Computed values

Formula, Symmetry, Case, Theory, Remark, Result
Ti2VCN2, "I4/mmm, no. 139", -, r2SCAN, -, volume 9.4 Å³ per atom
Mg2HfZrO6, R3, -, r2SCAN, -, shear modulus 80 GPa; Young's modulus 205 GPa
SrGa2GeSiO8, "P-1, no. 2", -, G0W0 from r²SCAN, -, least direct gap by G0W0 from r2SCAN 6.70 eV; excess of the least direct gap over the band gap by G0W0 from r2SCAN 0.03 eV
ZnMoN2, "P63/mmc, no. 194", -, r2SCAN, -, density 7.96 g/cm³; cohesive energy 4.58 eV/atom
ZnNbF6, "P21/c, no. 14", -, r²SCAN+rVV10, -, magnetic moment 0.00 μB per atom
Sc5MgSi, P21/m, -, r2SCAN, -, formation energy -0.28 eV per atom
ZrOSe, "R-3m, no. 166", -, r²SCAN+rVV10, -, magnetic moment 0.00 μB per atom
Mg5Rh6Sb, Immm, -, r2SCAN, -, bulk modulus 140 GPa
SrLaFe3O7, "Cmm2, no. 35", -, r²SCAN+U, -, largest atomic moment 3.73 μB; magnetisation 0.00 T; lead of parallel spins over the best other order -169 meV per magnetic atom
ZnGa2SnO6, "R3, no. 146", NM calculation, r2SCAN, -, density 6.67 g/cm³; cohesive energy 4.63 eV/atom
NiFeHfO5, Pna21, -, r²SCAN+U, -, volume 11.0 Å³ per atom
Hf2Ti3Co8In3, "Pm-3m, no. 221", -, r2SCAN, -, largest atomic moment 1.25 μB; magnetisation 0.00 T; size of the spin polarisation at Fermi level 0.00 %; lead of parallel spins over the best other order -7 meV per magnetic atom
Cu2Mn3Te4, "I-42m, no. 121", -, r²SCAN+rVV10, -, shear modulus 20 GPa; Young's modulus 53 GPa
Mn2Fe8O5(PO4)5, "C2/c, no. 15", -, r²SCAN+U, -, largest atomic moment 4.16 μB; magnetisation 0.00 T; lead of parallel spins over the best other order -57 meV per magnetic atom
LiRhSn(21-30), "P63/mmc, no. 194", -, r2SCAN, perhaps lowered by a distortion, surface energy 0.93 J/m²
CoInTeO5, "P3, no. 143", -, r²SCAN+U+rVV10, -, formation energy -1.39 eV per atom